Computed values

PBEsol gives SnSi3C4 in P-43m a static relative permittivity of 11.6.
In experiments on Si3N4 (phase not stated), the static permittivity is 7.4. PBE predicts that spinel Si3N4 has a static relative permittivity of 12.8.
PBE gives In2ScYN4 in Pmm2 a static relative permittivity of 70.2.
PBE predicts that ordered Ga0.5Al0.5P in R3m has a static relative permittivity of 11.6.
PBEsol predicts that Ga3Al3P4Sb2 in Pmm2 (remark: doubtful) has a static relative permittivity of 13.4.
PBE gives Zn4SeS3 in P-43m a static relative permittivity of 9.8.
PBEsol gives GaCuPCl in I212121 (remark: doubtful) a static relative permittivity of 21.4.
PBEsol gives wurtzite MgSe a static relative permittivity of 7.3.
PBEsol predicts that PdNaKH4 in I-4m2 has a static relative permittivity of 9.6.
PBEsol gives In2GaB5N8 in Pm (remark: doubtful) a static relative permittivity of 13.5.
PBEsol gives Ga4Al2PN5 in C2 (remark: doubtful) a static relative permittivity of 11.4.
PBE gives Mg2AlIn3S8 in R-3m a static relative permittivity of 12.4.
PBEsol gives ordered In0.5Ga1.5C3N6 in R3 a static relative permittivity of 11.8.
PBE+D3(BJ) predicts that Sn3GeS4Se4 in P3m1 (remark: doubtful) has a static relative permittivity of 20.5.
PBE+D3(BJ) predicts that ordered Mg0.5Zn0.25Cd0.25Cl2 in P-1 has a static relative permittivity of 6.9.
r2SCAN gives zinc-blende BeS in F-43m a static relative permittivity of 7.1.